formula & symmetry & case & functional & remark & result \\
\hline
amorphous InGaO_x (In/Ga = 1/1) & - & O atom (bonded to 2 In and 1 Ga; 3.20 Å from the defect) at interstitial H (charge +1; as a hydroxyl; nearest metals In at 2.6 Å, In at 2.6 Å, In at 3.0 Å, In at 3.4 Å and In at 3.4 Å) & HSE06 on r²SCAN geometries & such values missed their lab check; a learned potential made the glass & quadrupole coupling C_Q of ¹⁷O 5.78 MHz \\
cubic scandia & #206 & nickel-on-scandium substitution, on the 8a site with 6 O neighbours at a mean 2.12 Å & r2SCAN meta-GGA & - & Bader charge of the Ni atom (defect charge +1) 1.57 e; Bader charge of the Ni atom (defect charge 0) 1.46 e; Bader charge of the Ni atom (defect charge -1) 1.30 e; Bader charge of the Ni atom (defect charge -3) 0.25 e \\
missing O atom near the interface of amorphous ZrO$_2$ with amorphous SiO$_2$ & - & 1.2 Å into the amorphous ZrO2 from interface 1 & TASK & one site in one model; the glass itself may hold the carrier; the defect moves or rebonds away from this site; a lower structure may be missing; the same calculation in HSE06 missed its lab check & transition level above valence band of amorphous ZrO2 (+2/0) 4.07 eV \\
β-phase Si$_3$N$_4$(0001) at coverages of 6.0 OH nm⁻² and 6.0 NH nm⁻² & - & reaction O-H* + WF6 → O-WF5* + HF (first ligand exchange), 1.50 nm² cell & rev-vdW-DF2//r²SCAN+rVV10 & r2SCAN+rVV10 missed its lab check on barriers; a lower path may exist; other bonds change too & activation barrier (from the adsorbed state) 1.07 eV; overall barrier (largest rise from any state to a later one, desorption included) 1.07 eV \\
Al(N(CH3)2) adsorbed on Al-terminated D023-ZrAl3(110) & - & - & rev-vdW-DF2 & - & shortest bond from adsorbate Al to surface Al 2.52 Å; shortest bond from adsorbate N to surface Al 2.10 Å; Al-N bond length within the adsorbate 1.98 Å; longest C-N bond length within the adsorbate 1.49 Å \\
monoclinic hafnia & - & defect pair of the hydrogen interstitial and a niobium-on-hafnium substitution, charge +1, spin 1/2, about C1 symmetry, nucleus: O with 1 Nb at 2.15 Å and 3 Hf at 2.16 to 2.24 Å, 2.15 Å from the atom with the most spin & HSE06 hybrid DFT & - & principal ¹⁷O hyperfine value (smallest in size) 1.72 MHz; principal ¹⁷O hyperfine value (middle in size) 2.85 MHz; principal ¹⁷O hyperfine value (largest in size) -6.81 MHz; core-polarization part of the isotropic ¹⁷O hyperfine coupling 0.80 MHz \\
(10$\bar{1}$0) surface of AlN with one OH group bonded to each outermost aluminum and one hydrogen atom to each outermost nitrogen & - & band of the C-H stretch of CH3 bonded to N (the highest in wavenumber of 3 such; one mode per cell) at the reacting site after the step O-H* + Hf(NMe2)4 → O-Hf(NMe2)3* + HNMe2, 0.9 nm² cell & r²SCAN+rVV10 & the product may have lower forms & mean length of the stretching bonds 1.094 Å \\
amorphous GaZnO_x (Ga/Zn = 2/1) & - & Zn atom (bonded to 3 O; to 4 O without the defect; 3.65 Å from the defect) at interstitial H (charge -1; as H on metal; nearest metals Ga at 1.5 Å, Zn at 2.2 Å, Ga at 2.7 Å, Ga at 3.2 Å and Zn at 3.7 Å) & HSE06 on r²SCAN geometries & such values missed their lab check; a learned potential made the glass; usually not the lowest form at this charge & quadrupole coupling C_Q of ⁶⁷Zn 49.9 MHz \\